Computed values

Ti2TaWMo2Co2 in Pmm2 (periodic 1/1 multilayer) was studied in r²SCAN, where its net magnetic moment equals 0.36 μB/atom. Within r²SCAN, InAlNAs in P3m1 is found to have a density of 5.095 g/cm³, a mean distance to the nearest neighbour of 2.099 Å, a lattice constant a of 3.769 Å, a lattice constant c of 6.112 Å and a mean distance from Al to its nearest neighbour of 1.869 Å. LaCoCuSi2 in P4/nmm was studied in r²SCAN, where its density equals 6.427 g/cm³, its mean distance to the nearest neighbour equals 2.520 Å, its lattice constant a equals 4.121 Å, its lattice constant c equals 9.664 Å and its mean distance from Co to its 5 nearest neighbours equals 2.349 Å. Within r2SCAN+D3(BJ), joséite-B (Bi4Te2S) is found to have a formation energy of -0.25 eV/atom.